- Sr$_{2}$Zn$_{2}$SiGe (space group P-6m2): PET-OMat-S (machine-learned potential) elastic stiffness coefficient c$_{44}$ 30.42 GPa, Voigt-Reuss-Hill Poisson ratio ν$_{VRH}$ 0.192, longitudinal wave velocity of the polycrystalline aggregate 4.500 km/s, shear sound speed (polycrystalline) 2.778 km/s, θ$_{D}$ from the mean sound velocity 313.1 K
- Mg$_{2}$GeO$_{4}$ (space group Fd-3m): PBEsol elastic stiffness coefficient c$_{44}$ 115.6 GPa, Voigt-Reuss-Hill Poisson ratio ν$_{VRH}$ 0.254, longitudinal wave velocity of the polycrystalline aggregate 8.370 km/s, shear sound speed (polycrystalline) 4.807 km/s, θ$_{D}$ from the mean sound velocity 736.2 K; vs measured: C44 126 GPa (spinel, single crystal, 298 K), longitudinal speed of sound 8.54 km/s (spinel, polycrystal), transverse speed of sound 4.9 km/s (spinel, polycrystal)
- TbYIn2Al4 (space group P4/mmm): MACE-MPA-0 (machine-learned potential) elastic stiffness coefficient c$_{44}$ 52.28 GPa, Voigt-Reuss-Hill Poisson ratio ν$_{VRH}$ 0.224, longitudinal wave velocity of the polycrystalline aggregate 4.631 km/s, shear sound speed (polycrystalline) 2.762 km/s, θ$_{D}$ from the mean sound velocity 328.2 K
- Pt$_{3}$Si (space group Pm-3m): rev-vdW-DF2 elastic stiffness coefficient c$_{44}$ 70.14 GPa, Voigt-Reuss-Hill Poisson ratio ν$_{VRH}$ 0.381, longitudinal wave velocity of the polycrystalline aggregate 4.331 km/s, shear sound speed (polycrystalline) 1.902 km/s, θ$_{D}$ from the mean sound velocity 260.4 K
- Ta$_{2}$Ni (space group I4/mmm), constrained to the Ta$_{2}$Pt lattice: r2SCAN elastic stiffness coefficient c$_{44}$ 50.18 GPa
- FeCu$_{3}$Ni$_{3}$ (space group R3m): EAM (force field) elastic stiffness coefficient c$_{44}$ 52.36 GPa, Voigt-Reuss-Hill Poisson ratio ν$_{VRH}$ 0.308, longitudinal wave velocity of the polycrystalline aggregate 5.050 km/s, shear sound speed (polycrystalline) 2.660 km/s, θ$_{D}$ from the mean sound velocity 393.2 K
- Cd3Zn5Se4Te4 (space group R3m): PET-OMAD-S (machine-learned potential) elastic stiffness coefficient c$_{44}$ 17.14 GPa, Voigt-Reuss-Hill Poisson ratio ν$_{VRH}$ 0.328, longitudinal wave velocity of the polycrystalline aggregate 3.640 km/s, shear sound speed (polycrystalline) 1.840 km/s, θ$_{D}$ from the mean sound velocity 203.9 K
- SbBPAs (space group R3m): PET-OMAD-S (machine-learned potential) elastic stiffness coefficient c$_{44}$ 8.80 GPa, Voigt-Reuss-Hill Poisson ratio ν$_{VRH}$ 0.319
- Ga$_{2}$Al$_{2}$BAs$_{5}$ (space group R3m): SevenNet-0 (machine-learned potential) elastic stiffness coefficient c$_{44}$ 26.01 GPa, Voigt-Reuss-Hill Poisson ratio ν$_{VRH}$ 0.306, empirically estimated Vickers hardness 4.439 GPa, longitudinal wave velocity of the polycrystalline aggregate 4.844 km/s, shear sound speed (polycrystalline) 2.562 km/s, θ$_{D}$ from the mean sound velocity 306.8 K
- CoPt$_{4}$Ni$_{2}$Cu (space group P4mm): EAM (force field) elastic stiffness coefficient c$_{44}$ 88.35 GPa, Voigt-Reuss-Hill Poisson ratio ν$_{VRH}$ 0.375, longitudinal wave velocity of the polycrystalline aggregate 4.190 km/s, shear sound speed (polycrystalline) 1.873 km/s, θ$_{D}$ from the mean sound velocity 269.4 K
- TlIrS$_{2}$ (space group P6$_{3}$/mmc): PET-OMat-S (machine-learned potential) elastic stiffness coefficient c$_{44}$ 14.31 GPa, Voigt-Reuss-Hill Poisson ratio ν$_{VRH}$ 0.329, longitudinal wave velocity of the polycrystalline aggregate 3.070 km/s, shear sound speed (polycrystalline) 1.550 km/s, θ$_{D}$ from the mean sound velocity 187.3 K
- LuOF (space group R-3m), constrained to the DyOF lattice: MACE-MPA-0 (machine-learned potential) elastic stiffness coefficient c$_{44}$ 74.23 GPa, Voigt-Reuss-Hill Poisson ratio ν$_{VRH}$ 0.265, longitudinal wave velocity of the polycrystalline aggregate 4.217 km/s, shear sound speed (polycrystalline) 2.384 km/s, θ$_{D}$ from the mean sound velocity 331.7 K
- Cu$_{2}$NiSn (space group P4/nmm): PET-OMat-S (machine-learned potential) elastic stiffness coefficient c$_{44}$ 56.63 GPa, Voigt-Reuss-Hill Poisson ratio ν$_{VRH}$ 0.381, longitudinal wave velocity of the polycrystalline aggregate 4.326 km/s, shear sound speed (polycrystalline) 1.894 km/s, θ$_{D}$ from the mean sound velocity 264.9 K
- CoPt$_{2}$Al$_{5}$ (space group I4/mmm): MACE-MPA-0 (machine-learned potential) elastic stiffness coefficient c$_{44}$ 70.00 GPa, Voigt-Reuss-Hill Poisson ratio ν$_{VRH}$ 0.322, longitudinal wave velocity of the polycrystalline aggregate 5.156 km/s, shear sound speed (polycrystalline) 2.641 km/s, θ$_{D}$ from the mean sound velocity 362.6 K
- Sc$_{4}$BP$_{2}$ (space group I4/mmm): PET-OMAD-S (machine-learned potential) elastic stiffness coefficient c$_{44}$ 41.60 GPa, Voigt-Reuss-Hill Poisson ratio ν$_{VRH}$ 0.248, longitudinal wave velocity of the polycrystalline aggregate 6.952 km/s, shear sound speed (polycrystalline) 4.023 km/s, θ$_{D}$ from the mean sound velocity 506.1 K
- AgMnSe$_{2}$ (space group R3m): SevenNet-l3i5 (machine-learned potential) elastic stiffness coefficient c$_{44}$ 9.88 GPa, Voigt-Reuss-Hill Poisson ratio ν$_{VRH}$ 0.411, longitudinal wave velocity of the polycrystalline aggregate 3.607 km/s, shear sound speed (polycrystalline) 1.401 km/s, θ$_{D}$ from the mean sound velocity 167.3 K
- WMoN2 (space group P-6m2): PET-OMat-S (machine-learned potential) elastic stiffness coefficient c$_{44}$ 87.74 GPa, Voigt-Reuss-Hill Poisson ratio ν$_{VRH}$ 0.336, longitudinal wave velocity of the polycrystalline aggregate 6.520 km/s, shear sound speed (polycrystalline) 3.244 km/s, θ$_{D}$ from the mean sound velocity 498.5 K
- La2CoCrO6 (space group R-3): PBEsol elastic stiffness coefficient c$_{44}$ 96.48 GPa, max. atomic spin moment m$_{s}$ 2.108 μB, Voigt-Reuss-Hill Poisson ratio ν$_{VRH}$ 0.313, longitudinal wave velocity of the polycrystalline aggregate 6.576 km/s, shear sound speed (polycrystalline) 3.428 km/s, θ$_{D}$ from the mean sound velocity 512.3 K
- Mg5CuNi2O8 (space group P4/mmm): MACE-MPA-0 (machine-learned potential) elastic stiffness coefficient c$_{44}$ 109.8 GPa, Voigt-Reuss-Hill Poisson ratio ν$_{VRH}$ 0.249, longitudinal wave velocity of the polycrystalline aggregate 7.964 km/s, shear sound speed (polycrystalline) 4.602 km/s, θ$_{D}$ from the mean sound velocity 715.2 K
- LuBiO$_{3}$ (space group R3c): PBEsol+D3(BJ) elastic stiffness coefficient c$_{44}$ 48.61 GPa, Voigt-Reuss-Hill Poisson ratio ν$_{VRH}$ 0.334, longitudinal wave velocity of the polycrystalline aggregate 4.349 km/s, shear sound speed (polycrystalline) 2.174 km/s, θ$_{D}$ from the mean sound velocity 297.1 K
- CoNi$_{3}$Se$_{4}$ (space group P-43m): LDA elastic stiffness coefficient c$_{44}$ 21.23 GPa, max. atomic spin moment m$_{s}$ 0.795 μB, MAE (positive for easy axis) 0.000 meV/atom, MCA energy density (+ easy axis, − easy plane) 0.000 MJ/m³, μ$_{orb}$ of the most magnetic element 0.031 μB, Voigt-Reuss-Hill Poisson ratio ν$_{VRH}$ 0.312
- Al$_{5}$MoRh$_{4}$ (space group P4/mmm), constrained to the Ti$_{5}$MoRh$_{4}$ lattice: PBEsol elastic stiffness coefficient c$_{44}$ 87.88 GPa, max. atomic spin moment m$_{s}$ 0.558 μB
- Ca3AsBrCl2 (space group P4/mmm), on the lattice of Ca3PBrCl2: PET-MAD-S 1.6+D3(BJ) (machine-learned potential) elastic stiffness coefficient c$_{44}$ 21.46 GPa, Voigt-Reuss-Hill Poisson ratio ν$_{VRH}$ 0.226, longitudinal wave velocity of the polycrystalline aggregate 5.247 km/s, shear sound speed (polycrystalline) 3.120 km/s, θ$_{D}$ from the mean sound velocity 344.4 K
- Sr2PtAg (space group R3m): PET-MAD-S 1.6 (machine-learned potential) elastic stiffness coefficient c$_{44}$ 12.14 GPa, Voigt-Reuss-Hill Poisson ratio ν$_{VRH}$ 0.330, longitudinal wave velocity of the polycrystalline aggregate 3.081 km/s, shear sound speed (polycrystalline) 1.552 km/s, θ$_{D}$ from the mean sound velocity 158.2 K
- Heusler VNi$_{2}$Al: LDA elastic stiffness coefficient c$_{44}$ 129.2 GPa, Voigt-Reuss-Hill Poisson ratio ν$_{VRH}$ 0.361
- Mg$_{2}$Cu$_{3}$SbO$_{6}$ (space group R-3c): MACE-MPA-0+D3(BJ) (machine-learned potential) elastic stiffness coefficient c$_{44}$ 20.40 GPa, Voigt-Reuss-Hill Poisson ratio ν$_{VRH}$ 0.321, longitudinal wave velocity of the polycrystalline aggregate 5.566 km/s, shear sound speed (polycrystalline) 2.856 km/s, θ$_{D}$ from the mean sound velocity 416.0 K
- NaErO2 (space group I41/amd): MACE-MPA-0 (machine-learned potential) elastic stiffness coefficient c$_{44}$ 62.53 GPa, Voigt-Reuss-Hill Poisson ratio ν$_{VRH}$ 0.241, longitudinal wave velocity of the polycrystalline aggregate 5.162 km/s, shear sound speed (polycrystalline) 3.015 km/s, θ$_{D}$ from the mean sound velocity 416.9 K
- BaZrPI (space group R3m): MACE-MPA-0 (machine-learned potential) elastic stiffness coefficient c$_{44}$ 20.67 GPa, Voigt-Reuss-Hill Poisson ratio ν$_{VRH}$ 0.271, longitudinal wave velocity of the polycrystalline aggregate 3.296 km/s, shear sound speed (polycrystalline) 1.847 km/s, θ$_{D}$ from the mean sound velocity 197.8 K
- LiLuNiSn (space group F-43m): PBEsol elastic stiffness coefficient c$_{44}$ 78.22 GPa, Voigt-Reuss-Hill Poisson ratio ν$_{VRH}$ 0.214, longitudinal wave velocity of the polycrystalline aggregate 4.484 km/s, shear sound speed (polycrystalline) 2.703 km/s, θ$_{D}$ from the mean sound velocity 351.8 K
- Ru$_{2}$RhNi$_{2}$Al$_{5}$ (space group R-3m): SevenNet-l3i5 (machine-learned potential) elastic stiffness coefficient c$_{44}$ 47.56 GPa, Voigt-Reuss-Hill Poisson ratio ν$_{VRH}$ 0.376, longitudinal wave velocity of the polycrystalline aggregate 6.224 km/s, shear sound speed (polycrystalline) 2.772 km/s, θ$_{D}$ from the mean sound velocity 395.6 K
- Li$_{2}$CdSnS$_{4}$ (space group I-42m): SevenNet-0 (machine-learned potential) elastic stiffness coefficient c$_{44}$ 19.21 GPa, Voigt-Reuss-Hill Poisson ratio ν$_{VRH}$ 0.305, longitudinal wave velocity of the polycrystalline aggregate 4.025 km/s, shear sound speed (polycrystalline) 2.132 km/s, θ$_{D}$ from the mean sound velocity 248.5 K
- CdZn2HgS4 (space group I-4): Stillinger-Weber (force field) elastic stiffness coefficient c$_{44}$ 32.91 GPa, Voigt-Reuss-Hill Poisson ratio ν$_{VRH}$ 0.329, longitudinal wave velocity of the polycrystalline aggregate 4.573 km/s, shear sound speed (polycrystalline) 2.308 km/s, θ$_{D}$ from the mean sound velocity 273.8 K